Simulation summary

When Ta on the Zn site in cubic zinc sulfide is calculated with HSE06, the 0–0 transition energy for electron capture starting from charge state +2 is 2.16 eV, the reorganisation energy λ for electron capture by a centre of charge +2 is 0.35 eV, the ⟨ħω⟩ (e⁻ capture, initial q = +2) is 35 meV, the lower bound on the electron–phonon coupling strength (Huang–Rhys S) for electron capture at defect charge +2 is 9.9, the classical electron capture barrier for charge state +2 is 2.37 eV and the photoluminescence peak energy for radiative recombination of a conduction-band electron with the defect in charge state +2 is 1.81 eV.